Simulation summary

| crystal | symmetry | functional | energy difference ΔE with respect to the Imm2 ordered configuration [meV per atom] |
|---|---|---|---|
| Ga3PAs2 | Cc | PBE | -0.567 |